Computed values

Task: estimate the HSE06 result for a Ti substitutional on Mo adjacent to the H interstitial in 2H-molybdenum disulphide [No. 194] (2H polytype, lattice fixed to experiment, defect charge -1, point group Cs) (remark: the structure may be metastable in r2SCAN).
Answer: hydrogen–sulfur bond distance in the defect center 1.351 Å

Q: What does LAK on r2SCAN geometries give for a Zn atom (bonded to 3 O; to 4 O without the defect; 2.30 Å from the defect) at an O vacancy (charge +2; the missing O was bonded to 1 In and 4 Zn; nearest metals Zn at 2.0 Å, Zn at 2.1 Å, Zn at 2.3 Å, In at 2.4 Å and Zn at 3.0 Å) in amorphous oxide of In and Zn in the atomic ratio 1:3 (remark: such values missed their lab check; a learned potential made the glass; includes a lasting rearrangement of the glass)?
A: The nuclear quadrupole coupling constant C_Q of ⁶⁷Zn is 50.6 MHz.